| compound | case | theory | remark | thermodynamically stable charge state for a Fermi energy at the VBM of single-layer MoS2 [e] | most stable charge state for E_F at the CBM of single-layer MoS2 [e] |
|---|---|---|---|---|---|
| O vacancy with 2 La in place of 2 Hf beside it near the interface of amorphous HfO2 on monolayer MoS2 | 1.1 Å deep in a-HfO2, measured from interface 1 | r²SCAN+rVV10 | one site in one model; shallow levels aren't counted; the defect moves or rebonds away from this site; a nearby site is lower; a lower state of another sort isn't counted; includes a wider rearrangement of the stack | 1 | 0.00 |